Simulation summary

Task: estimate the HSE06 + spin-orbit coupling result for In0.125Ga0.875As0.25Sb0.75/AlSb on InAs(001).
Answer: barrier height for electrons going from In0.125Ga0.875As0.25Sb0.75 to AlSb 0.731 eV, barrier height for holes going from In0.125Ga0.875As0.25Sb0.75 to AlSb 0.344 eV, calculated energy gap of In0.125Ga0.875As0.25Sb0.75 0.344 eV and calculated energy gap of AlSb 1.42 eV

Task: estimate the r2SCAN+rVV10 with HSE06 band edges result for a tetragonal SrHCl (001)/tetragonal Rb2HgO2 (001) junction.
Answer: barrier height for holes going from SrHCl to Rb2HgO2 -2.61 eV and barrier height for electrons going from Rb2HgO2 to SrHCl -0.958 eV

Task: estimate the HSE06 + spin-orbit coupling result for the GaAsSb (Sb fraction 0.6875)/InAlAs (In fraction 0.3125) interface grown on In0.25Al0.75As(001).
Answer: barrier height for electrons going from GaAs0.3125Sb0.6875 to In0.3125Al0.6875As 0.120 eV, barrier height for holes going from GaAs0.3125Sb0.6875 to In0.3125Al0.6875As 1.06 eV, calculated energy gap of GaAs0.3125Sb0.6875 0.720 eV and calculated energy gap of In0.3125Al0.6875As 1.90 eV

Q: What does r2SCAN+rVV10 with HSE06 band edges give for a rhombohedral BaB2O4 (11-20)/tetragonal K2PdCl4 (100) junction?
A: The barrier height for holes going from BaB2O4 to K2PdCl4 is -0.213 eV and the barrier height for electrons going from K2PdCl4 to BaB2O4 is 3.46 eV.

Task: estimate the r²SCAN result for the interface between amorphous Mg2Sc2O5 and GaN (remark: a learned potential made the glass).
Answer: density of the dielectric 3.30 g/cc and relative permittivity of the insulating film at optical frequencies 3.54

Task: estimate the r2SCAN+rVV10 with HSE06 band edges result for Fm-3m Mg2Si(110) on Fm-3m MgO(100).
Answer: barrier height for holes going from Mg2Si to MgO 3.33 eV and barrier height for electrons going from MgO to Mg2Si -2.82 eV

Q: What does r2SCAN+rVV10 with HSE06 band edges give for Fm-3m NaCl(110) on Immm CsS(011)?
A: The barrier height for holes going from NaCl to CsS is -2.96 eV and the barrier height for electrons going from CsS to NaCl is 1.02 eV.

Task: estimate the r2SCAN+rVV10 result for cubic SrF2 (110)/cubic Cu3NbSe4 (110).
Answer: ideal work of separation 0.546 J/m^2, shortest interfacial contact distance 1.95 Å and interfacial dipole -1.04 eV

Q: What does r2SCAN+rVV10 give for I41/amd TiO2(112) on Pm-3m SrMnO3(100)?
A: The ideal work of separation is 1.96 J/m^2, the shortest interfacial contact distance is 1.80 Å and the interfacial dipole is 0.304 eV.

Q: What does r²SCAN give for Zr2WRe3 (P6_3/mmc)?
A: The bulk modulus K is 254 GPa.

Q: What does r2SCAN+rVV10 with HSE06 band edges give for the cubic ScPd3 (110)/cubic ZnS (110) interface (remark: this method failed a lab check: a barrier's change between two metals on one substrate)?
A: The electron Schottky barrier is 1.63 eV and the hole Schottky barrier is 1.77 eV.

Q: What does r2SCAN+rVV10 give for orthorhombic NaAlF4 (010)/TiO2 (101) [I4_1/amd]?
A: The ideal work of separation is 0.410 J/m^2, the shortest interfacial contact distance is 2.35 Å and the interfacial dipole is 0.150 eV.